First-principles data

bare tungsten(110) versus amorphous SiO₂, OH coverage 4.1 nm⁻², initial uptake of HfCl4 after the inhibitor 1,3-dimethylimidazol-2-ylidene (100 Pa; a layer with a one-molecule gap in each cell wherever it stays, which leaves SiO2 with none), partial pressure of the precursor: 10 Pa / transition-state theory on r2SCAN+rVV10 (no better than guessing on published processes) (remark: this method missed its lab check on sticking probabilities; first steps on ideal surfaces, not a film's selectivity; one patch of a glass that a learned potential made; the slab has a lower form; this approach missed its lab check on selectivity; uptake on SiO2 may be too high; uptake on W(110) may be too high) / log10 uptake rate on W(110) minus log10 uptake rate on SiO₂ at 150 °C: 0.0 / log10 uptake rate on W(110) minus log10 uptake rate on SiO₂ at 250 °C: 0.0 / log10 uptake rate on W(110) minus log10 uptake rate on SiO₂ at 350 °C: 0.0